| Crystal | Symmetry | System | Theory | Remark | Result |
|---|---|---|---|---|---|
| Rb<sub>2</sub>K<sub>2</sub>Au<sub>4</sub>Se<sub>3</sub>S | Imm2, orthorhombic | - | DFT (PBEsol) | - | direction-averaged optical dielectric constant 4.948; directionally averaged long-wavelength refractive index 2.224 |
| Ga<sub>4</sub>N<sub>3</sub>As | P3m1, trigonal | -1.5% uniaxial deformation along [1-100] | DFT (PBEsol) | - | frequency of the lowest Γ-point optical mode (negative values denote imaginary frequencies) 46.76 cm⁻¹ |
| MgCdO<sub>2</sub> | I-42d, tetragonal | - | PET-MAD-S 1.6 (machine-learned potential) | without LO-TO splitting | ω<sub>max</sub>(Γ) 551 cm⁻¹ |
| Ag<sub>2</sub>CuSbTe<sub>4</sub> | I-42m, tetragonal | - | hybrid DFT (HSE06) | doubtful: it includes the strain energy of another functional's geometry | formation energy per atom -0.10 eV/atom |
| Na<sub>3</sub>PSe<sub>4</sub> | Pmn2<sub>1</sub>, orthorhombic | constrained to the Ag<sub>3</sub>PSe<sub>4</sub> lattice | PET-MAD-S 1.6 (machine-learned potential) | - | frequency of the lowest Γ-point optical mode (negative values denote imaginary frequencies) 26.75 cm⁻¹ |
| RbKAgP | P2<sub>1</sub>/m, monoclinic | - | DFT (LDA) | - | theoretical E<sub>gap</sub> 1.06 eV |
| CaMgSe2 | Cmcm | - | DFT (LDA) | - | maximum phonon frequency at Γ (simulation cell) 314.3 cm⁻¹ |
| CaIn<sub>2</sub>PbBr<sub>6</sub> | R3, rhombohedral | -1.5% uniaxial deformation along [0001] | hybrid DFT (HSE06) | - | theoretical smallest direct gap 3.787 eV |
| Na<sub>2</sub>InGaTe<sub>4</sub> | I-4, tetragonal | - | WC | - | formation energy per atom -0.54 eV/atom |
| PtTe2 | P-3m1 | +1% uniaxial strain along [11-20], other dimensions held | PET-OMat-S (machine-learned potential) | - | frequency of the lowest Γ-point optical mode (negative values denote imaginary frequencies) 106.6 cm⁻¹ |
| Hg<sub>5</sub>S<sub>4</sub>Se | Cm, monoclinic | - | Stillinger-Weber (force field) | - | frequency of the lowest Γ-point optical mode (negative values denote imaginary frequencies) 53.04 cm⁻¹ |
| Zr<sub>6</sub>Zn<sub>2</sub>AlIn<sub>3</sub> | I4mm, tetragonal | - | hybrid DFT (HSE06) | - | formation energy per atom -0.36 eV/atom |